| Compound | Case | Theory | Remark | Result |
|---|---|---|---|---|
| nitrogen vacancy near the interface of (0001)-oriented Al0.25Ga0.75N with Al2O3 | 6.1 Å into the Al0.25Ga0.75N from interface 2, the N face, (000-1), of Al0.25Ga0.75N against Al2O3, total charge +2, reaction: H in the N vacancy → the vacancy + H on a nearby anion | r2SCAN + transition-state theory with a kT/h prefactor | one path at one site in one model; the products have a lower arrangement; not checked against measurements | log10 of the ZPE-corrected reverse rate constant in s⁻¹ at 125 °C 5.7; log10 of the ZPE-corrected reverse rate constant in s⁻¹ at 400 °C 8.9 |
| electron-induced loss of a singly charged bromine cation from gas-phase SiBr4 leaving neutral SiBr3 and 2 free electrons | - | r2SCAN-D4//ωB97X-D3(BJ) | not checked against measurements | Eth (thermochemical, 0 K) 15.46 eV |